diamond (Fd-3m) with Bi on 1.56% of the C sites (2.8×10²¹ cm⁻³), periodic array of neutral dopants, at the undoped r2SCAN lattice, no spin-orbit coupling / TASK on r2SCAN geometries (remark: not checked against measurements; its carriers are neither clearly free nor bound) / shift of the valence band edge on doping (aligned at the host's cores) 0.298 eV / spectral weight kept by the valence band edge 78 % / share of the valence band edge on Bi 8.8 % / shift of the conduction band edge on doping (aligned at the host's cores) -0.211 eV / spectral weight kept by the conduction band edge 85 % / share of the conduction band edge on Bi 11 %
Ge(111):Cl with one Cl on every top-layer Ge atom, plus 6.4 adsorbed Cl per nm², removal of one surface atom as GeCl4(g), 1.25 nm² cell / r2SCAN+rVV10 (remark: not checked against measurements; a rebuilt layer, which a real surface needn't reach; an upper bound) / removal energy (at the easiest site found, with any ligands taken from the surface) 1.18 eV
monoclinic hafnia (P2_1/c, no. 14), Ta at the Hf position adjacent to the H interstitial (Ta_Hf–H_i), charge +1, spin 1/2, about C1 symmetry, nucleus: Hf with 7 O at 2.04 to 2.24 Å, 3.41 Å from the atom with the most spin / PBEsol on HSE06 geometries (remark: hardly checked against measurements for such a metal; this charge is never the stable one; the isotropic part lacks core polarization) / isotropic ¹⁷⁷Hf hyperfine coupling a 9.80 MHz / axial ¹⁷⁷Hf hyperfine coupling b (A∥ = a + 2b) -0.24 MHz
SiClF3* on Si-terminated HfSi(210) (cell axes b < c < a) / detailed balance with unit sticking on optB88-vdW//rev-vdW-DF2 (remark: the same calculation in rev-vdW-DF2 missed its lab check on binding energies) / log10 of the desorption rate constant in s⁻¹ (200 °C) 10.9 / log10 of the desorption rate constant in s⁻¹ (300 °C) 11.7 / log10 of the desorption rate constant in s⁻¹ (400 °C) 12.2